compound, case, functional, reaction barrier measured from the adsorbed reactant [eV], reverse activation energy relative to the separately adsorbed products [eV]
"elementary step HCOOH* ⟶ HCOO* + H* on a Ru(10-15) surface precovered with 2,4-dimethylpentadienyl (C7H11) at 1.2 nm⁻²", "1.69 nm² cell, dmpd: 2,4-dimethylpentadienyl", RPBE//rev-vdW-DF2, 0.21, 1.59